Simulation summary

r2SCAN meta-GGA predicts that YNiOs in Imma has a rigidity modulus of 64 GPa and a Young's modulus E of 170 GPa.
r2SCAN+rVV10 with HSE06 band edges gives Fm-3m Au(111) on I4/mcm Ba3SiO5(112) (remark: this method failed a lab check: a barrier's change between two metals on one substrate) an n-type Schottky barrier height of 4.44 eV and a p-type Schottky barrier height of 0.495 eV.
G₀W₀@r2SCAN (with r2SCAN's spin-orbit coupling added) predicts that Bi4Ta2O11 in P-1 has a calculated direct QP gap minus fundamental QP gap (G_0W_0, SOC included) of 0.00 eV.
r2SCAN+rVV10 gives Pd(111) in contact with rhombohedral perovskite-structured LaAlO3(10−14) (remark: this method failed a lab check: a work of adhesion's change between two substrates) an ideal work of separation (W_sep) of 1.36 J/m2, a work of adhesion (capped at twice the metal surface energy) of 1.36 J/m2 and a contact angle θ of 106 deg.
a dielectric-dependent hybrid + spin-orbit coupling predicts that the β-(Al0.125Ga0.875)2O3/β-(Al0.375Ga0.625)2O3 heterojunction (substrate: β-(Al0.375Ga0.625)2O3(001)) has an electron barrier from β-(Al0.125Ga0.875)2O3 into β-(Al0.375Ga0.625)2O3 of 0.471 eV, a calculated E_g(β-(Al0.125Ga0.875)2O3) of 5.41 eV and a calculated E_g(β-(Al0.375Ga0.625)2O3) of 5.94 eV.
r2SCAN+rVV10 gives a Pt(100) (Fm-3m)/Na(100) (Im-3m) stack a separation work of 2.33 J/m2, a d_min (film–substrate) of 2.75 Å and a contact potential difference V_CPD of 3.17 eV.
r2SCAN+rVV10 gives a Cu2HgSiTe4(110) (I-42m)/GeSe(100) (Pnma) stack a separation work of 0.368 J/m2, a d_min (film–substrate) of 2.34 Å and an interface dipole (ID) of 0.420 eV.
r2SCAN+rVV10 gives a TaN(10-10) (P-6m2)/InGaZnO4(11-20) (R3m) stack a d_min (film–substrate) of 1.91 Å and an interface dipole (ID) of 1.06 eV.
r2SCAN+rVV10 gives Fm-3m Au(111) on R-3m B6As(0001) (remark: this method failed a lab check: work of separation) a separation work of 2.78 J/m2.
r2SCAN+rVV10 gives Immm Ti3B4(001) on Fm-3m TaC(100) a separation work of 4.97 J/m2, a d_min (film–substrate) of 2.05 Å and a contact potential difference V_CPD of 0.294 eV.
r2SCAN with HSE06 band edges gives a Ni3Al electrode on a-Al2O3 (remark: a learned potential made the glass; doubtful) a p-type Schottky barrier height of 4.12 eV.
r2SCAN meta-GGA gives YRh6Si4 in P-6m2 a mean atomic volume of 14.4 Å3/atom.